Calculated properties

LaGdFeGe2 (space group C2/m) was studied in PBE, where its magnetic moment equals 0.0 μB/atom.
Within r²SCAN, Cr2RhIr (space group P6_3/mmc) is found to have a magnetic moment of 0.0 μB/atom.
Within r2SCAN+rVV10, CaRhP (space group P6_3/mmc) is found to have a magnetic moment of 0.0 μB/atom.
ordered KMg0.5Cd0.5As (space group Ibam) was studied in HSEsol, where its magnetic moment equals 0.0 μB/atom.